DFT results

- Sc2Fe5GaB2 (P4/mbm): r2SCAN μ0M 0.75 T, spin polarization at the Fermi level -40 %
- TiVRuSn (F-43m): r2SCAN volume 15.9 Å^3/atom